DFT results

* Hf(NH3)Cl3 adsorbed on the Hf/N termination of HfN(100): RPBE//rev-vdW-DF2 (remark: the same calculation in rev-vdW-DF2 missed its lab check) ΔE_f [Hf(s), HCl(g), NH3(g), H2(g) reference] -6.14 eV
* SiHCl2 adsorbed on a Ni/Si-terminated NiSi(111) slab already carrying 1.3 iPr-amd per nm², 1.54 nm² cell, iPr-amd: N,N'-diisopropylacetamidinate: r2SCAN+rVV10//rev-vdW-DF2 (remark: the same calculation in rev-vdW-DF2 missed its lab check on clean surfaces) formation energy referenced to gas-phase HCl, SiH4 and H2 -2.80 eV
* incoming O atom adsorbed on Ir(111) with 7.8 CO per nm² already on the surface, 1.03 nm² cell: optB88-vdW//rev-vdW-DF2 (remark: the same calculation in rev-vdW-DF2 missed its lab check on clean surfaces) E_form using H2O gas and H2 gas as references 0.65 eV, change in adsorbate binding energy from the clean surface (positive = weakened, negative = strengthened) 0.26 eV
* Ga vacancy near the interface of Si3N4 on the polar faces of Al0.25Ga0.75N, 3.9 Å into the Al0.25Ga0.75N from interface 2, the N face, (000-1), of Al0.25Ga0.75N against Si3N4, at a site bonded to 4 N, Fermi level at the VBM of Al0.25Ga0.75N, against α-Ga: HISS (remark: one site in one model; a nearby site is lower; a lower state of another sort isn't counted; a hybrid's energy for a metal is a doubtful reference; not checked against measurements) defect formation energy E_f for q = -1 9.78 eV
* vacant Si site near the interface of SiO2 on 4H-SiC(1-100), 3.7 Å into the 4H-SiC from interface 1, at a site bonded to 4 C, Fermi level at the VBM of 4H-SiC, against Si: HISS (remark: one site in one model; the defect moves or rebonds away from this site; not checked against measurements) defect formation energy E_f for q = +2 4.28 eV, defect formation energy E_f for q = +1 5.64 eV, defect formation energy E_f for q = 0 7.92 eV
* incoming H atom adsorbed on Rh(211) with 9.4 CO per nm² already on the surface, 1.07 nm² cell: r2SCAN+rVV10//rev-vdW-DF2 (remark: the same calculation in rev-vdW-DF2 missed its lab check on clean surfaces; the slab's lower magnetic state isn't used) ΔE_form, H2(g) reference -0.41 eV, change in adsorbate binding energy from the clean surface (positive = weakened, negative = strengthened) 0.27 eV
* PH adsorbed on the Co/Si termination of CoSi2(110): rev-vdW-DF2 (remark: this method missed its lab check) E_form using PH3 gas and H2 gas as references -0.93 eV
* F interstitial in an amorphous Ga-Zn mixed oxide (Ga:Zn = 5:1 by moles of metal), at a site where it rests at charge -1 as a fluoride ion, with F bonded to Ga at 1.94 Å, Ga at 1.96 Å, Fermi level at the conduction band minimum, against ½F2: DD-PBE0 (remark: a learned potential made the glass; not checked against measurements; one site in one model) E^f (q = -1) -4.21 eV
* Al(C2H5)Cl/D0_23-ZrAl3(110) (Al-terminated): RPBE//rev-vdW-DF2 (remark: the same calculation in rev-vdW-DF2 missed its lab check) ΔE_f [Al(s), CH4(g), HCl(g), H2(g) reference] -0.13 eV
* a Ga vacancy near the interface of HfO2 on GaAs(110), 1.1 Å into the GaAs from interface 2, the lower (110) face of GaAs against HfO2, at a site bonded to 3 As + 1 O, Fermi level at the VBM of GaAs, against α-Ga: hybrid DFT (HSE06) (remark: one site in one model; the defect moves or rebonds away from this site; a hybrid's energy for a metal is a doubtful reference; not checked against measurements) defect formation energy E_f for q = +1 2.59 eV, defect formation energy E_f for q = 0 2.54 eV, defect formation energy E_f for q = -1 2.62 eV
* interstitial fluorine in amorphous indium gallium zinc oxide (In:Ga:Zn = 1:4:1), at a site where it rests at charge -1 as a fluoride ion, with F bonded to Ga at 1.83 Å, Zn at 2.46 Å, Fermi level at the conduction band minimum, against ½F2: DD-PBE0 (remark: a learned potential made the glass; not checked against measurements; one site in one model) E^f (q = -1) -4.50 eV
* Hf on Si's site near the interface of pseudomorphic Si0.75Ge0.25 on Si(001), 2.1 Å into the Si0.75Ge0.25 from interface 1, at a site bonded to 4 Si, Fermi level at the VBM of Si0.75Ge0.25, against hcp Hf and Si: HISS (remark: one site in one model; includes a wider rearrangement of the stack; a hybrid's energy for a metal is a doubtful reference; not checked against measurements) defect formation energy E_f for q = +2 3.15 eV
* near-interface Si vacancy in SiO2/Si0.75Ge0.25(001) with the Si0.75Ge0.25 strained to match Si, 5.0 Å into the Si0.75Ge0.25 from interface 1, at a site bonded to 1 Ge + 3 Si, Fermi level at the VBM of Si0.75Ge0.25, against Si: HISS (remark: one site in one model; not checked against measurements) defect formation energy E_f for q = -2 5.55 eV
* CH2CC adsorbed on the Si/Ti termination of Ti5Si3(0001): optB88-vdW//rev-vdW-DF2 (remark: the same calculation in rev-vdW-DF2 missed its lab check; the program warned about an electronic state) E_form using CH4 gas and H2 gas as references 2.52 eV
* O adatom on Al/Ir-terminated IrAl(110) pre-dosed with Al at 11.7 nm⁻², 1.02 nm² cell: optB88-vdW//rev-vdW-DF2 (remark: the same calculation in rev-vdW-DF2 missed its lab check on clean surfaces) E_form using H2O gas and H2 gas as references -2.30 eV, change in adsorbate binding energy from the clean surface (positive = weakened, negative = strengthened) -1.78 eV
* a-Al2O3/a-Si3N4 interface with a nearby nitrogen vacancy, 5.2 Å into the amorphous Si3N4 from interface 2, at a site bonded to 3 Si, Fermi level at the VBM of amorphous Si3N4, against N2 molecules: hybrid DFT (HSE06) (remark: one site in one model; not converged with the cell's size; not checked against measurements) defect formation energy E_f for q = -3 12.39 eV